Simulation summary

We ran r2SCAN on Cu5Au3O4 (#5) and found that its mean distance from the Au site to its first shell of neighbours is 2.197 Å.